DFT results

r2SCAN+D3(BJ)-ATM run on Ga2Se2Te2Zn (P1) finished: hole mass (harmonic mean over directions) = 0.296 m_e
r²SCAN run on Ag2AlSn (P4/mmm) finished: formation energy = 0.14 eV per atom